## gas-phase reaction PI3 + NH3 → PI2(NH2) + HI
ωB97M(2)//PBE0-D3(BJ) results
remark: not checked against measurements
298 K reaction enthalpy: 16.2 kJ/mol

## layered hexagonal AlN doped with 50 cat% Sc, held flat, on a wurtzite-phase (0001) template at +1% epitaxial strain, single quasirandom Al24Sc24N48 supercell
r2SCAN results
remark: not checked against measurements
energy relative to the wurtzite film: 59.9 meV per formula unit

## vapor-phase elimination of atomic I from BiI2 to give BiI
r²SCAN-D4//ωB97X-D3(BJ) results
remark: not checked against measurements
bond dissociation energy at 0 K: 1.75 eV

## lateral Mn diffusion within the coincidence-lattice interface of Cu(111) on N-terminated TiN(111), near-coincidence 4:3 cell, rotated through 30°, TiN layer under -2.4% and -2.4% in-plane strain
r2SCAN results
remark: this method missed its lab check; an idealized interface
energy change on segregation from the lowest-energy site in bulk Cu (negative if energetically favourable): -0.72 eV

## pair of neutral Fe and Br atoms in vacuum, collision: head-on, energy: CM frame, electronic state: lowest found
scalar-relativistic Hartree-Fock results
remark: not checked against measurements
distance of closest approach at 1 eV: 1.836 Å
distance of closest approach at 3 eV: 1.746 Å
distance of closest approach at 10 eV: 1.555 Å
distance of closest approach at 30 eV: 1.306 Å
distance of closest approach at 100 eV: 1.029 Å
distance of closest approach at 300 eV: 0.798 Å

## bare Pt(111) slab, reaction RuO4 → RuO3* + O*, 1.07 nm² periodic slab model
r²SCAN+rVV10 results
remark: a structure isn't fully relaxed
d_TS(Ru–O) of the bond cleaved in the reaction: 2.07 Å
lower limit on the imaginary-mode wavenumber at the TS: 118 1/cm
zero-point correction to the TS energy referenced to the separated reactants: -0.03 eV

## I-covered Ir(111) at a coverage of 1.3 I atoms/nm², starting from the clean surface, in-plane supercell area: 0.76 nm2
rev-vdW-DF2//r²SCAN+rVV10 results
remark: r2SCAN+rVV10 missed its lab check on level shifts
electron work function: 5.00 eV
change in work function from the unmodified surface: -0.77 eV

## NH2/NH-terminated a-Si3N4 (4.3 NH2 nm⁻², 4.3 NH nm⁻²), surface Si atom (bonded to 3 N, and to C of the adsorbate; 1.8 Å below the adsorbate-free surface's top heavy atom) beside reacted 3-hexyne (inserted into a surface Si-N bond), θ = 0.86 nm⁻²
PBEsol ΔSCF on r²SCAN+rVV10 geometries results
remark: its lab check passed, but had no case like this; one small patch, and a learned potential made the glass; the surface is metastable, as it has a lower form; other products may be lower
Si 2p3/2 core ionization energy (relative to the vacuum level of the surface with no adsorbate, calibrated using one experimental peak): 104.76 eV
binding energy offset of the silicon 2p3/2 photoemission peak from the substrate's own peak: -0.35 eV

## anatase (titanium dioxide), nitrogen-hydrogen pair (N_O–H_i), energetically preferred configuration in each charge state
HSE06 results
remark: not checked against measurements
lowest principal value of the force dipole tensor at defect charge q = 0 (positive when it dilates the crystal): 1.5 eV
intermediate eigenvalue of the elastic dipole tensor in charge state 0 (positive for lattice expansion): 3.3 eV
highest principal component of the elastic dipole tensor, P_max (charge state 0, positive for expansion of the host): 5.2 eV

## Ge in the Mo Σ17 (530)[001] symmetric tilt GB (bcc), lowest-energy interstitial site, one solute atom per 0.87 nm²
r2SCAN results
remark: this method missed its lab check
solute segregation energy, referenced to a substitutional site in bulk Mo (negative values favour segregation): 0.00 eV

## slab model of the orthorhombic Pca21 ZrO2 (111) surface (free-standing, 8 cation layers), polar direction c, at the film's own equilibrium in-plane lattice, areas of the bulk-truncated cell, no surface passivation
PBEsol on r²SCAN+rVV10 geometries results
remark: not checked against measurements; includes the effect of the field from its faces' net charge
slab energy in excess of the bulk crystal divided by the total area of both surfaces: 1.353 J m-2
energy above the bulk monoclinic (P21/c) polymorph: 293.9 meV per cation

## formation of Cl⁺ and SeO2 by cleavage of the rearranged molecular ion SeO2Cl⁺ in the gas phase
ωB97M-V//ωB97X-D3(BJ) results
remark: not checked against measurements
reaction energy for dissociation at 0 K: 4.02 eV

## gas-phase reaction SnMe2(NH2)2 → SnMe2(NH2) + NH2
CCSD(T)//PBE0-D3(BJ) results
remark: not checked against measurements
bond-breaking enthalpy at 298 K: 318.3 kJ/mol

## amorphous In-Ga-Zn oxide (In:Ga:Zn = 1:1:2), O atom (neighbours Ga at 1.82 Å (which has 4 O), Zn at 1.89 Å (4 O), Zn at 2.03 Å (4 O)), defect-free, quenched sample 3
LAK ΔSCF on r²SCAN geometries results
remark: not checked against measurements; a learned potential made the glass
O 1s XPS binding energy shift vs. the mean over O atoms in the defect-free film: -0.56 eV

## InGaZnO4 (space group P2/m), Zn on In's site, Ga and Zn ordered in rows, charge 0, spin 1/2, on the In site with 6 O at a mean 2.19 Å, about C2h symmetry, nucleus: In with 6 O at 2.16 to 2.23 Å, 2.18 Å from the atom with the most spin, mean of 4 alike
r²SCAN on HSE06 geometries results
remark: the isotropic part lacks core polarization
isotropic hyperfine coupling constant a_iso for ¹¹⁵In: -27.6 MHz
¹¹⁵In anisotropic HF coupling A_aniso (A∥ = A_iso + 2A_aniso): -0.43 MHz

## the reaction H2* → 2 H* on Ru(10-15) precovered with 2.4 (EtCp) per nm², 1.69 nm² cell
RPBE//rev-vdW-DF2 results
remark: the clean surface's cell may differ in width
transition-state energy relative to that on the clean surface, both referenced to the gas phase: 0.44 eV

## the gas-phase protolysis NbF5 + (CH3)3CNH2 → Nb((CH3)3CNH)F4 + HF
transition-state theory with Eckart tunneling on r²SCAN-D4//ωB97X-D3(BJ) results
remark: the same calculation in ωB97M-V missed its lab check on rates; the pair may be trapped as a complex
base-10 logarithm of the limiting high-pressure rate constant k_∞ in cm³ molecule⁻¹ s⁻¹ at 100 °C: -20.2
base-10 logarithm of the limiting high-pressure rate constant k_∞ in cm³ molecule⁻¹ s⁻¹ at 200 °C: -18.9
base-10 logarithm of the limiting high-pressure rate constant k_∞ in cm³ molecule⁻¹ s⁻¹ at 300 °C: -18.1
base-10 logarithm of the limiting high-pressure rate constant k_∞ in cm³ molecule⁻¹ s⁻¹ at 400 °C: -17.4

## aqueous half-reaction [VO(OH)3] + H2O + H⁺ + e⁻ ⇌ [VO(OH)2(H2O)2]
r²SCAN-D4/SMD//B3LYP-D4 with 12 explicit outer waters results
remark: the method's mean absolute error on like measurements is 0.30 V
standard reduction potential on the SHE scale: 0.14 V

## H2O on unpassivated NiAl(110), coverage 1.08 × 10¹⁴ cm⁻², molecular state
r²SCAN+rVV10 results
q_ads (Bader, net): -0.08 e
ΔΦ: -0.76 eV

## Cl-capped silicon (100)-(2×1) surface, one Cl on each atom of the dimers, reaction MoO2Cl2 → MoO2Cl2(Cl)* (in which the surface's Si-Cl bond parts, with what it took from the surface in brackets), 1.18 nm² periodic slab model
optB88-vdW//r²SCAN+rVV10 results
remark: r2SCAN+rVV10 missed its lab check on barriers
transition-state energy relative to the adsorbed state: 0.46 eV
transition-state energy relative to the separated reactants: 0.07 eV

## amorphous SiO2 with 4.1 OH/nm², reaction O-H* + MoF6 → O-MoF5* + HF at a full inhibitor layer of bis(dimethylamino)dimethylsilane (bound by SiMe2(NMe2)2 + H* → SiC4H12N* + C2H7N; 2.1 per nm²), less one molecule per cell,, 1.45 nm² periodic slab model
HSE06-D3(BJ)//r²SCAN+rVV10 results
remark: not checked against measurements; its electronic state is in doubt; one patch of a glass that a learned potential made; the reference layer relaxed to a lower form; the slab has a lower form
transition-state energy relative to the adsorbed state: 1.14 eV

## aqueous cleavage of the Ge-N bond of Ge(OH)3-NHGeH3 (a cluster model of germanium oxynitride) by OH⁻, 3 additional explicit water molecules, 1 M etchant, associative mechanism
LC-ωPBE-D3(BJ)/SMD//B3LYP-D4 results
remark: this method missed its lab check
Gibbs free energy barrier at 25 °C (largest rise from the reactants or any preceding minimum): 38.6 kJ/mol
log10 of the reaction rate per bond in 1/s from the Eyring equation at 25 °C with 1 M etchant: 6.0

## gaseous SiCpMe, name: (cyclopentadienyl)(methyl)silicon
PBE0-D3(BJ)//ωB97X-D3(BJ) results
remark: not checked against measurements
ionisation energy (vertical): 7.80 eV
adiabatic ionization potential: 6.96 eV
EA (adiabatic, to the rearranged anion): 0.36 eV
vertical electron detachment energy of the rearranged anion: 1.01 eV

## gas-phase DEA reaction RuCl2(NH2) + e⁻ → RuCl(NH2)⁻ + Cl
CCSD(T)//ωB97X-D3(BJ) results
remark: not checked against measurements
thermodynamic threshold (T = 0 K): 1.11 eV

## the gas-phase reaction SiCl3CH3 → SiCl2CH2 + HCl
r²SCAN+rVV10//PBE0-D3(BJ) results
remark: the same calculation in ωB97M-V missed its lab check on main-group barriers; the saddle lies below the separated products
transition-state enthalpy relative to reactants at 298 K, one step: 326.0 kJ/mol

## HfH2⁺ formation from gas-phase HfH3 (e⁻ + HfH3 → HfH2⁺ + H + 2e⁻)
CCSD(T)//ωB97X-D3(BJ) results
remark: not checked against measurements
thermodynamic threshold (T = 0 K): 10.21 eV

## SiH3N(CH3)2(a) → SiH2N(CH3)2(a) + H(a) on Si-terminated t-MoSi2(112) predosed to a coverage of 12.1 O atoms/nm², periodic surface cell of 1.24 square nanometres
r²SCAN+rVV10//rev-vdW-DF2 results
remark: the same calculation in rev-vdW-DF2 missed its lab check on clean surfaces' barriers; the layer has a lower arrangement that the search missed; the surface itself rearranges; may include a further rebuilding of the surface; any barrier to entering the layer is left out
transition-state energy referenced to the vapor-phase reactant: -0.04 eV

## reaction HCl* + O* → OH* + Cl* on Ni/Si-terminated NiSi(010) (axes b < a < c)
harmonic transition-state theory on r²SCAN+rVV10//rev-vdW-DF2 results
remark: the same calculation in rev-vdW-DF2 missed its lab check on barriers
log₁₀(k_1/s⁻¹), forward step, per site with θ = 1 for each adsorbed reactant, T = 200 °C: 11.6
log₁₀(k_1/s⁻¹), forward step, per site with θ = 1 for each adsorbed reactant, T = 300 °C: 11.5
log₁₀(k_1/s⁻¹), forward step, per site with θ = 1 for each adsorbed reactant, T = 400 °C: 11.5
lg(k_rev/s⁻¹) at 300 °C, site-normalised, unit coverages: 1.9

## interstitial H atom near the interface of an Al2O3 layer on Si(001), 0.2 Å into the Si from interface 2, the lower (001) face of Si against Al2O3, bonded to 1 O at charge +1, bonded to 1 Si at charge -1
TASK results
remark: one site in one model; a metastable level in HSE06; not converged with the cell's size; its depth differs with its charge; the same calculation in HSE06 missed its lab check
ε(+1/0) − E_VBM, Si: 0.38 eV

## amorphous ternary oxide containing gallium and zinc in a mole ratio of 2 to 1, Ga atom (neighbours O at 1.85, 1.89, 1.92 and 2.24 Å; H at 1.65 Å; nearest metal Ga at 2.88 Å; 1.65 Å from the defect) at an O vacancy holding one H (charge 0; as H on metal; the missing O was bonded to 3 Ga; nearest metals Ga at 1.7 Å, Ga at 1.7 Å, Ga at 2.0 Å, Ga at 3.3 Å and Zn at 3.4 Å)
LAK on r²SCAN geometries results
remark: a learned potential made the glass; this form is never the stable one in HSE06
s contribution to the local spin moment in the PAW sphere: 0.022 electrons
p spin population ρ_p inside the atom's PAW sphere: 0.025 electrons
net spin of d character in the atom's projector augmented-wave sphere: 0.006 electrons

## gaseous Ga(hfac)⁺, doublet, cation of: (hexafluoroacetylacetonato)gallium
ωB97X-D3(BJ) results
central atom–ligand distance d(Ga–O): 1.862 Å
angle between two Ga–O bonds: 97 degrees

## tetragonal (P42/nmc) HfO2 with Ti on 6.25% of the cation sites, stress-free, one quasi-random Hf30Ti2O64 cell
r2SCAN results
remark: not checked against measurements
minimum pseudocubic lattice parameter: 5.057 Å
middle pseudocubic lattice parameter: 5.058 Å
longest pseudocubic axis: 5.210 Å